Simulation summary

Crystal  Method  W Hirshfeld charge (first product) [e]  r_Si–Cl (new bond in product 2) [Å]  Mayer bond order (MBO) of the newly formed Si–Cl bond in the second product  Charge on the silicon centre in the second product by Hirshfeld partitioning [e]
WCl6 + SiH3 → WCl5 + SiH3Cl (abstraction, gas phase)  ωB97X-D3(BJ)  0.51  2.05  1.13  0.34